First-principles data

| Formula | Symmetry | System | Theory | Result |
|---|---|---|---|---|
| CaLa4Ag5 | P4/mmm, no. 123 | - | PBEsol | formation energy per atom -0.24 eV atom⁻¹ |
| HfTiTe4 | P-3m1, no. 164 | neutral Te vacancy (V_Te) (site 1 of 4), 36-atom host supercell, chemical potentials taken from the elemental phases | r2SCAN+D3(BJ) | formation enthalpy 2.33 eV |